Simulation summary

Q: What does DFT-PBEsol give for CdHg<sub>2</sub>ZnTe<sub>4</sub> (Pmm2)?
A: The formation energy is -0.24 eV per atom.

Task: estimate the DFT-PBE result for CaZn<sub>2</sub>O<sub>3</sub> (P3m1).
Answer: formation energy -1.83 eV per atom

Q: What does PET-OMAD-S (machine-learned potential) give for MgCd<sub>2</sub>S<sub>2</sub>Se (P3m1)?
A: The formation energy is -0.84 eV per atom.

Task: estimate the SevenNet-l3i5 (machine-learned potential) result for Zr<sub>2</sub>CO (R-3m).
Answer: formation energy -1.77 eV per atom

Q: What does TPSS give for B6N5As (R32) (remark: doubtful: it includes the strain energy of another functional's geometry)?
A: The formation energy is -0.63 eV per atom.

Task: estimate the PBE+D3(BJ) result for Zr2S3Se (P3m1).
Answer: formation energy -1.58 eV per atom

Task: estimate the DFT (LDA) result for Cd<sub>6</sub>Se<sub>5</sub>Te (R3).
Answer: formation energy -0.50 eV per atom

Task: estimate the PBE+D3 result for Al<sub>2</sub>B<sub>2</sub>N<sub>3</sub>Sb (P3m1) (remark: doubtful: it includes the strain energy of another functional's geometry).
Answer: formation energy -0.06 eV per atom

Task: estimate the MACE-MPA-0 (machine-learned potential) result for PdCo (R-3m).
Answer: formation energy 0.10 eV per atom

Q: What does DFT-PBEsol give for HfTaSi2 (P4/mmm)?
A: The formation energy is -0.33 eV per atom.

Q: What does PET-MAD-S 1.6 (machine-learned potential) give for Y<sub>2</sub>NF<sub>2</sub>Br (P-6m2)?
A: The formation energy is -3.05 eV per atom.

Task: estimate the SevenNet-0 (machine-learned potential) result for Li<sub>2</sub>IrReO<sub>6</sub> (R3).
Answer: formation energy -1.51 eV per atom